PBEsol on r2SCAN geometries run on interstitial Co in a-SiN:H with 20 at.% H, energetically preferred site of each cell, arithmetic mean over cells (remark: not checked against measurements; the glass is a bond-switching model; this method may prefer other sites) finished: transition level above valence band (0/-1) = 1.71 eV
transition-state theory on HSE06-D3(BJ)//r2SCAN+rVV10 run on NH2/OH/NH-terminated amorphous Si2N2O (1.7, 3.4 and 3.4 groups/nm², respectively), reaction O-H* + MoCl5 → O-MoCl4* + HCl at a full inhibitor layer of (dimethylamino)trimethylsilane (bound by SiMe3(NMe2) + H* → SiC3H9* + C2H7N; 2.5 per nm²), cell footprint 1.18 nm², gas pressure set to 10 Pa (remark: not checked against measurements; its edge-sharing tetrahedra may be unusually reactive; its electronic state is in doubt; one patch of a glass that a learned potential made; the slab has a lower form; with estimated vibrations) finished: log10 of the rate constant of the reaction from the adsorbed state in s⁻¹ (400 °C) = -4.5
ωB97M-V//ωB97X-D3(BJ) run on gaseous C6H4F (SMILES Fc1cc[c]cc1) (remark: not checked against measurements) finished: adiabatic ionization energy = 8.42 eV
harmonic transition-state theory on RPBE//rev-vdW-DF2 run on Mo(110) surface reaction step Al(CH3)2(s) + MoO2F2(s) → Al(CH3)2F(s) + MoO2F(s), with (s) denoting an adsorbed surface species (remark: only an estimate, as no saddle converged) finished: log10 of the forward rate constant in s⁻¹ (200 °C, per site at unit coverages) = 6.1, log10 of the forward rate constant in s⁻¹ (300 °C, per site at unit coverages) = 7.2, log10 of the forward rate constant in s⁻¹ (400 °C, per site at unit coverages) = 8.0